Computed values

- CN(a) → C(a) + N(a) step on an Al$_{3}$Ta(110) slab with Al termination: rev-vdW-DF2 (remark: this method missed its lab check) E$_{TS}$ − E$_{IS}$, with the adsorbed reactant as initial state 1.44 eV
- H$_{2}$O on the fully Si–OH terminated Si(111) surface, not dissociated, surface concentration 0.87E14 cm-2: rev-vdW-DF2//r2SCAN+rVV10 (remark: not checked against measurements; an idealized termination) E$_{ads}$ (negative for stable adsorption) -0.79 eV
- low quartz (O$_{2}$Si), $\mathrm{C_{Si}}$-$\mathrm{N_{O}}$, charge -1, atom: C with 1 N at 1.32 Å and 3 O at 1.45 to 1.49 Å, part of the defect: PBEsol ΔSCF on r2SCAN geometries (remark: such values missed their lab check) C 1s core-level binding energy shift relative to substitutional C on the Si site in charge state 0 -3.02 eV
- NiAl [Pm-3m], (5 -1 1) surface, unreconstructed, vicinal to Al-ended (100), second lowest-energy edge termination in PBEsol at midway chemical potentials, whose least coordinated atom is Al with 6 neighbours, stoichiometric: RPBE on rescaled PBEsol geometries (remark: not checked against measurements) γ$_{surf}$ (chemical potentials midway between the pure elements' limits) 1.93 J/m^2
- cleavage of the Si–N bond of the silicon nitride cluster model Si(OH)$_{3}$-NH$_{2}$ by HF in aqueous solution, explicit solvation by 3 further H2O, 1 mol dm⁻³ etchant, by an associative mechanism: LC-ωPBE-D3(BJ)/SMD//B3LYP-D4 (remark: this method missed its lab check) Gibbs free energy of the reactant complex relative to the separated reactants at 25 °C 1.0 kJ mol⁻¹, Gibbs free energy of the first transition state (Si-F bond formation) relative to the separated reactants at 25 °C 11.3 kJ mol⁻¹, Gibbs free energy of the intermediate (adduct) relative to the separated reactants at 25 °C -43.4 kJ mol⁻¹, ΔG‡(TS2) with respect to the separated reactants for Si–N bond scission at 25 °C -20.0 kJ mol⁻¹, Gibbs free energy of the product complex relative to the separated reactants at 25 °C -45.6 kJ mol⁻¹
- amorphous Ga-Zn oxide (Ga:Zn = 2:1), O atom (bonded to 3 Zn; to 1 Ga and 3 Zn without the defect; 2.40 Å from the defect) at an O vacancy (charge +2; the missing O was bonded to 2 Ga and 2 Zn; nearest metals Ga at 1.8 Å, Zn at 2.3 Å, Zn at 2.6 Å, Ga at 2.6 Å and Zn at 3.0 Å): HSE06 on r2SCAN geometries (remark: such values missed their lab check; a learned potential made the glass; includes a lasting rearrangement of the glass) ¹⁷O quadrupolar coupling constant C_Q 5.26 MHz
- reaction Rh(CH2CHCHCH2)Cp(g) + 18 H2O(g) → Rh(s) + 9 CO2(g) + 47/2 H2(g): r2SCAN+rVV10//rev-vdW-DF2 (remark: this method missed its lab check, putting depositions too far uphill) electronic energy of reaction 8.80 eV, Gibbs free energy of reaction at 200 °C and 1 bar partial pressure of each gas -2.00 eV, Gibbs free energy of reaction at 300 °C and 1 bar partial pressure of each gas -3.40 eV, Gibbs free energy of reaction at 400 °C and 1 bar partial pressure of each gas -4.87 eV
- nitrided 4H-SiC(11-20)/SiO$_{2}$ stack, N atom (bonded to 3 Si at 1.70 to 1.81 Å; 1.7 Å from the defect's centre; 0.9 Å into the 4H-SiC from the interface) at a Si dangling bond (backed by two C and one N) (charge +1; 0.9 Å into the 4H-SiC from the interface) in a stack: PBEsol ΔSCF on HSE06 geometries (remark: atoms' shifts narrowly missed their lab check; one small model of the interface) N 1s BE (vs. 4H-SiC VBM, calibrated to one measured line) 397.64 eV